Simulation summary

Calculations on Sb-121 Moessbauer spectrometry of Pd6GeSb in P4/mmm, no. 123 with r²SCAN yield an isomer shift (IS) at the Sb site relative to InSb of 0.33 mm/s, an eQV_zz(Sb) of -1.50 mm/s, a Vzz at the Sb nucleus of 3.42 ×10²¹ V/m² and a Sb-site field-gradient asymmetry parameter of 0.00.

With r²SCAN, we obtain for Sb-121 Moessbauer spectrometry of Zr5Sb3Se in P63/mcm, no. 193 an isomer shift (IS) at the Sb site relative to InSb of 1.90 mm/s, an eQV_zz(Sb) of -5.47 mm/s, a Vzz at the Sb nucleus of 12.5 ×10²¹ V/m² and a Sb-site field-gradient asymmetry parameter of 0.19.

With r²SCAN, we obtain for Sb-121 Moessbauer spectrometry of Cm3SbO7 in Cmcm, no. 63 an isomer shift (IS) at the Sb site relative to InSb of 7.69 mm/s, an eQV_zz(Sb) of -5.93 mm/s, a Vzz at the Sb nucleus of 13.5 ×10²¹ V/m² and a Sb-site field-gradient asymmetry parameter of 0.30.

Calculations on Sb-121 Moessbauer spectrometry of Cs2NaSbCl6 double perovskite with r2SCAN+rVV10 yield an isomer shift (IS) at the Sb site relative to InSb of -10.98 mm/s and an eQV_zz(Sb) of 0.00 mm/s.